{"formula": "V_O with 2 N substituted for 2 adjacent O near the amorphous SiO2/amorphous InGaZnO4 interface (model 2)", "case": "depth in a-InGaZnO4 = 6.6 Å, relative to interface 1", "xc": "DFT-HSE06", "remark": "one site in one model; this method missed its lab check", "isotropic N-14 hyperfine coupling of the atom with the most spin (charge state +1) [MHz]": 29.8}
{"formula": "defect complex of an oxygen vacancy and an added nitrogen atom near the a-Al2O3/a-In3GaZn2O8 heterointerface", "case": "depth in a-Al2O3 = 0.4 Å, relative to interface 1", "xc": "DFT-HSE06", "remark": "one site in one model; this method missed its lab check", "isotropic N-14 hyperfine coupling of the atom with the most spin (charge state 0) [MHz]": 19.7}
{"formula": "O-vacancy complex with 2 N in place of 2 neighboring O, near the interface between amorphous Al2O3 and the amorphous InGa3Zn2O8 beneath it", "case": "depth in a-Al2O3 = 0.7 Å, relative to interface 1", "xc": "DFT-HSE06", "remark": "one site in one model; this method missed its lab check", "isotropic N-14 hyperfine coupling of the atom with the most spin (charge state +3) [MHz]": 25.9}
{"formula": "defect complex of an oxygen vacancy and an added nitrogen atom near the a-Al2O3/a-SiO2 heterointerface", "case": "depth in a-Al2O3 = 1.2 Å, relative to interface 1", "xc": "DFT-HSE06", "remark": "one site in one model; this method missed its lab check", "isotropic N-14 hyperfine coupling of the atom with the most spin (charge state +2) [MHz]": 28.5}
{"formula": "an O vacancy with 2 N in place of 2 O beside it near the interface of amorphous Al2O3 on amorphous InGaZnO4", "case": "2.0 Å into the amorphous Al2O3 from interface 1", "xc": "DFT-HSE06", "remark": "one site in one model; this method missed its lab check", "isotropic N-14 hyperfine coupling of the atom with the most spin (charge state +4) [MHz]": 32.6}
{"formula": "defect complex of an oxygen vacancy and an added nitrogen atom near the a-HfO2/a-InGa3Zn2O8 heterointerface", "case": "depth in a-InGa3Zn2O8 = 0.7 Å, relative to interface 1", "xc": "DFT-HSE06", "remark": "one site in one model; this method missed its lab check", "isotropic N-14 hyperfine coupling of the atom with the most spin (charge state 0) [MHz]": 26.3}
{"formula": "extra O atom at an interstitial site near the SiO2/Si3N4 interface", "case": "2.4 Å from interface 1 in a-Si3N4, bonded to 2 Si for q = 0 and to 2 Si for q = -2", "xc": "DFT-HSE06", "remark": "one site in one model; this method missed its lab check", "isotropic N-14 hyperfine coupling of the atom with the most spin (charge state -1) [MHz]": 26.5}
{"formula": "O-vacancy complex with 2 N in place of 2 neighboring O, near the interface between amorphous HfO2 and the amorphous In2O3 beneath it", "case": "depth in a-In2O3 = 2.4 Å, relative to interface 1", "xc": "DFT-HSE06", "remark": "one site in one model; this method missed its lab check", "isotropic N-14 hyperfine coupling of the atom with the most spin (charge state +4) [MHz]": 15.8}